DFT results

Q: What does r2SCAN+rVV10 give for wurtzite-type GaN with strontium substituted on 25% and silicon on 25% of the cation sites (unstressed single-domain crystal, disorder represented by a single Ga24Sr12Si12N48 quasirandom cell) (remark: not checked against measurements)?
A: The piezoelectric modulus e31 is -0.28 C m⁻², the piezoelectric modulus e15 is -0.23 C m⁻² and the effective e31 of a clamped film is -0.40 C m⁻².